Simulation summary

Calculations on a Zn atom (bonded to 4 O; 2.65 Å from the defect) at interstitial H (charge +1; as a hydroxyl; nearest metals Zn at 2.4 Å, Zn at 2.5 Å, Zn at 2.5 Å, Zn at 2.6 Å and Zn at 2.7 Å) in amorphous ternary oxide containing indium and zinc in a mole ratio of 1 to 5 with LAK on r2SCAN geometries (remark: such values missed their lab check; a learned potential made the glass; includes a lasting rearrangement of the glass) yield a QCC C_Q for Zn-67 of 29.7 MHz.
With HSE06 on r2SCAN geometries, we obtain for a Zn atom (bonded to 6 O; to 5 O without the defect; 2.66 Å from the defect) at interstitial H (charge +1; as a hydroxyl; nearest metals In at 2.5 Å, In at 2.6 Å, Zn at 2.7 Å, In at 2.8 Å and Zn at 2.8 Å) in amorphous InGaZnO_x (In/Ga/Zn molar ratio 1/1/2) (remark: such values missed their lab check; a learned potential made the glass) a QCC C_Q for Zn-67 of 23.0 MHz.
With HSE06 on r2SCAN geometries, we obtain for a Zn atom (bonded to 4 O at 1.88 to 2.10 Å) in amorphous ternary oxide containing gallium and zinc in a mole ratio of 1 to 1 (defect-free quenched configuration #1) (remark: such values missed their lab check; a learned potential made the glass) a QCC C_Q for Zn-67 of -24.6 MHz.
Calculations on a Zn atom (bonded to 4 O; 3.79 Å from the defect) at an O vacancy holding one H (charge -1; as H on metal; the missing O was bonded to 3 Ga; nearest metals Ga at 1.9 Å, Ga at 2.4 Å, Ga at 2.5 Å, Ga at 2.7 Å and Zn at 3.4 Å) in amorphous InGaZnO$_4$ cooled from the melt at 3 K/ps with r²SCAN (remark: such values missed their lab check; a learned potential made the glass; it may ionize in a larger cell; metals trap two of the electrons, and in HSE06 such forms are almost never as stable as charge +1; the sign means little, as η is near 1) yield a QCC C_Q for Zn-67 of -13.5 MHz and a quadrupolar asymmetry of 0.92.
With LAK on r2SCAN geometries, we obtain for a Zn atom (bonded to 4 O; 3.55 Å from the defect) at an O vacancy holding two H (charge 0; as two H on metals; the missing O was bonded to 2 In and 2 Ga; nearest metals Ga at 1.7 Å, Ga at 2.2 Å, In at 2.4 Å, In at 2.4 Å and Zn at 3.6 Å) in amorphous InGaZnO_x (In/Ga/Zn molar ratio 4/2/3) (remark: such values missed their lab check; a learned potential made the glass) a QCC C_Q for Zn-67 of -24.2 MHz.
With r²SCAN, we obtain for a Zn atom (bonded to 4 O at 1.99 to 2.06 Å) in amorphous InGaZnO_x (In/Ga/Zn molar ratio 3/1/2) (defect-free quenched configuration #5) (remark: such values missed their lab check; a learned potential made the glass; the sign means little, as η is near 1) a QCC C_Q for Zn-67 of 16.8 MHz and a quadrupolar asymmetry of 0.92.
With r²SCAN, we obtain for a Zn atom (bonded to 4 O at 1.92 to 1.99 Å) in amorphous InGaZnO_x (In/Ga/Zn molar ratio 2/1/2) (defect-free quenched configuration #1) (remark: such values missed their lab check; a learned potential made the glass) a QCC C_Q for Zn-67 of 16.1 MHz and a quadrupolar asymmetry of 0.25.
With HSE06 on r2SCAN geometries, we obtain for a Zn atom (bonded to 4 O at 1.90 to 2.04 Å) in amorphous InGaZnO_x (In/Ga/Zn molar ratio 1/3/2) (defect-free quenched configuration #7) (remark: such values missed their lab check; a learned potential made the glass) a QCC C_Q for Zn-67 of 23.9 MHz.
Calculations on a Zn atom (bonded to 4 O; 2.57 Å from the defect) at an O vacancy (charge +2; the missing O was bonded to 1 In and 3 Zn; nearest metals Zn at 2.0 Å, Zn at 2.3 Å, In at 2.4 Å, Zn at 2.6 Å and Zn at 3.3 Å) in amorphous InGaZnO_x (In/Ga/Zn molar ratio 1/1/4) with HSE06 on r2SCAN geometries (remark: such values missed their lab check; a learned potential made the glass) yield a QCC C_Q for Zn-67 of 20.7 MHz.
Calculations on a Zn atom (bonded to 4 O; 3.64 Å from the defect) at an O vacancy (charge +2; the missing O was bonded to 1 In, 1 Ga and 1 Zn; nearest metals Zn at 2.1 Å, Ga at 2.7 Å, In at 2.9 Å, Zn at 3.4 Å and Ga at 3.5 Å) in amorphous In-Ga-Zn oxide (In:Ga:Zn = 1:2:1) with HSE06 on r2SCAN geometries (remark: such values missed their lab check; a learned potential made the glass; includes a lasting rearrangement of the glass) yield a QCC C_Q for Zn-67 of 20.1 MHz.
With r²SCAN, we obtain for a Zn atom (bonded to 4 O; 3.83 Å from the defect) at interstitial H (charge +1; as a hydroxyl; nearest metals In at 2.7 Å, In at 2.8 Å, In at 2.9 Å, In at 3.0 Å and In at 3.1 Å) in amorphous InGaZnO_x (In/Ga/Zn molar ratio 4/1/1) (remark: such values missed their lab check; a learned potential made the glass; includes a lasting rearrangement of the glass) a QCC C_Q for Zn-67 of 16.8 MHz and a quadrupolar asymmetry of 0.71.
With r²SCAN, we obtain for a Zn atom (bonded to 4 O; 2.84 Å from the defect) at interstitial H (charge -1; as a hydroxyl; nearest metals Zn at 2.5 Å, Ga at 2.5 Å, In at 2.8 Å, Zn at 2.8 Å and In at 3.0 Å) in amorphous InGaZnO_x (In/Ga/Zn molar ratio 2/2/1) (remark: such values missed their lab check; a learned potential made the glass; metals trap two of the electrons, and in HSE06 such forms are almost never as stable as charge +1) a QCC C_Q for Zn-67 of 20.8 MHz and a quadrupolar asymmetry of 0.55.